Computed values

r²SCAN run on D019 Fe3Sn (P6_3/mmc), biaxially strained by +2.4% in the (0001) plane (remark: without LO-TO splitting) finished: highest-frequency Γ mode without LO–TO splitting = 266 1/cm
SevenNet-l3i5 (machine-learned potential) run on tetragonal WGe2 (tungsten germanide) (I4/mmm), biaxially strained by -2% in the (001) plane finished: lowest optical-branch frequency at the BZ center (negative for an imaginary mode) = 141.2 1/cm
PET-MAD-S 1.6 (machine-learned potential) run on tetragonal CaTiGa intermetallic (P4/nmm) finished: formation enthalpy = -0.35 eV atom⁻¹
optB88-vdW run on NbTiCN (P-6m2), on the lattice of NbMoCN finished: density of states within about 0.2 eV of the Fermi energy = 0.417 states/eV per atom
MN12-L run on cubic RbTaF6 (rubidium tantalum fluoride) (Fm-3m), uniaxial strain ε = +1% along [111] finished: calculated minimum direct energy gap = 7.600 eV
PBEsol run on rhombohedral Y2Rh3Si (yttrium rhodium silicide) (R-3m) finished: basal-plane ρλ = 18.98 10⁻¹⁶ Ω m², ρ × λ parallel to the c axis = 7.841 10⁻¹⁶ Ω m², ν_VRH = 0.328, longitudinal wave velocity of the polycrystalline aggregate = 5.343 km s⁻¹, S-wave velocity of the polycrystalline material = 2.704 km s⁻¹, θD from the mean sound velocity = 352.2 K
HSE06 run on chalcopyrite AgGaSe2 (I-42d), at 1.5 GPa finished: calculated minimum direct energy gap = 1.455 eV; vs experiment: AgGaSe2 (I-42d) at ambient pressure: band gap = 1.81 eV (298 K, direct)
LDA run on tetragonal MgNiO2 (magnesium nickel oxide) (I4_1/amd), biaxially strained by +1% in the (001) plane (remark: not the ground state) finished: calculated energy band gap = 0.00 eV
Stillinger-Weber (force field) run on tetragonal ordered CdS0.8Te0.2 (I-4) finished: volume per atom = 26.5 A^3/atom
PBEsol run on triclinic SrCaN2H (P-1) finished: volume per atom = 15.7 A^3/atom
HSE06+BSE run on trigonal AlSiCN (P3m1), uniaxial strain ε = -2.4% along [11-20] finished: refractive index at 589 nm including excitonic effects = 2.496
r²SCAN run on Ca2La4CoNi3 (Cm), -1% biaxial strain in the (001) plane finished: distance from calcium to the furthest atom in its first coordination sphere = 3.549 Å, εzz (z normal to the (001) plane) = 1.237 %
HSE06 run on orthorhombic Ba2Ta2O7 (barium tantalum oxide) (Imma), using the Ba2Bi2O7 cell parameters finished: calculated minimum direct energy gap = 4.601 eV
LDA run on Ta2Nb (I4/mmm) (remark: without LO-TO splitting) finished: highest-frequency Γ mode without LO–TO splitting = 186 1/cm
r²SCAN run on trigonal CaMg2PAs (P3m1) finished: volume per atom = 22.4 A^3/atom
HSE06 run on monoclinic Ag2Al2STeSe2 (C2), biaxially strained by +0.5% in the (001) plane finished: calculated energy band gap = 2.30 eV
PBEsol run on Na2InGaH4 (Amm2), +2.4% uniaxial strain along [001] (remark: without LO-TO splitting) finished: highest-frequency Γ mode without LO–TO splitting = 1610 1/cm
r²SCAN run on triclinic AgBi3S6 (silver bismuth sulfide) (P-1) finished: lowest optical-branch frequency at the BZ center (negative for an imaginary mode) = 30.78 1/cm
r²SCAN run on orthorhombic Cs2Au2ZnHgTe4 (C222) finished: crystal density = 6.477 g/cc, average nearest-neighbor distance ⟨dNN⟩ = 2.912 Å, a = 7.033 Å, lattice constant b = 14.59 Å, unit-cell parameter c = 7.177 Å, average distance from Hg to its 4 nearest neighbors = 2.874 Å
PET-OMat-S (machine-learned potential) run on hexagonal Y3RhAl3Ge2 (yttrium rhodium aluminum germanide) (P-62m) finished: B0 = 89 GPa
LDA run on monoclinic RbKN2F (C2/m) finished: calculated energy band gap = 0.00 eV
PBEsol run on tetragonal In4NP2As (P-4m2) finished: volume per atom = 23.1 A^3/atom
LDA (VWN) run on tetragonal TiPtAu intermetallic (P4/nmm) finished: calculated energy band gap = 0.00 eV
r²SCAN run on MgTaPt2 (P4/mmm) (remark: without LO-TO splitting) finished: highest-frequency Γ mode without LO–TO splitting = 293 1/cm